compound & system & theory & remark & initial-state ΔBE(O 1s) vs. the O mean in the defect-free film [eV] & O 1s BE shift (initial state only, same atom, defective minus pristine) [eV] \\
\hline
amorphous InGaZnO4 & O atom (bonded to 1 Ga and 2 Zn; 1.85 Å from the defect) at interstitial H (charge +1; as a hydroxyl; nearest metals Ga at 2.3 Å, Ga at 2.4 Å, Zn at 2.6 Å, Zn at 2.6 Å and Ga at 2.9 Å) & r2SCAN meta-GGA & not checked against measurements; a learned potential made the glass; without the cell's charged background, about 0.2 eV higher per unit of positive charge; with the core hole its sign may differ & -0.49 & 0.08 \\